Calculated properties

According to scalar-relativistic r²SCAN, a neutral Na atom interacting with a neutral Cs atom in vacuum (lowest unrestricted SCF solution located) (remark: the basis may hold a barely bound electron too tightly) has a number of spin-up minus spin-down electrons with the atoms 0.35 Å apart of 0.00.
At the scalar-relativistic ωB97M-V level, a neutral Lu atom interacting with a neutral Bi atom in vacuum (lowest unrestricted SCF solution located) (remark: unlike r2SCAN's) shows a number of spin-up minus spin-down electrons with the atoms 1.4 Å apart of 0.00.
According to scalar-relativistic PBE0, a neutral Li atom interacting with a neutral Nb atom in vacuum (lowest unrestricted SCF solution located) (remark: unlike r2SCAN's) has a number of spin-up minus spin-down electrons with the atoms 0.5 Å apart of 0.00, a number of spin-up minus spin-down electrons with the atoms 1.3 Å apart of 0.00 and a number of spin-up minus spin-down electrons with the atoms 1.4 Å apart of 0.00.
According to scalar-relativistic Hartree-Fock, an isolated pair of neutral Ca and W atoms (lowest electronic state found, spin-unrestricted) (remark: unlike r2SCAN's) has a number of spin-up minus spin-down electrons with the atoms 1.4 Å apart of 2, a number of spin-up minus spin-down electrons with the atoms 1.5 Å apart of 4, a number of spin-up minus spin-down electrons with the atoms 1.6 Å apart of 4, a number of spin-up minus spin-down electrons with the atoms 1.8 Å apart of 4, a number of spin-up minus spin-down electrons with the atoms 2 Å apart of 6 and a number of spin-up minus spin-down electrons with the atoms 2.2 Å apart of 6.